Task: estimate the HISS result for Ta$_3$ZnN (Cmcm).
Answer: DOS near E$_F$ (about ±0.2 eV) 0.248 states/eV per atom